DFT results

Formula & Case & Functional & Remark & Binding energy of the Rh 3d5/2 photoemission line (zero at the Fermi level, calibrated using one measured line) [eV] & ΔBE(Rh 3d5/2) vs. the substrate peak [eV] \\
\hline
pristine Rh(111) & surface Rh atom (bonded to 9 Rh, and to 2 C of the adsorbate; 0.2 Å above the adsorbate-free surface's top heavy atom) beside intact adsorbed acetylacetone (enol), adsorption density 1.01 nm⁻² & RPBE ΔSCF on r2SCAN+rVV10 geometries & its lab check passed, but had no case like this & 307.19 & -0.03 \\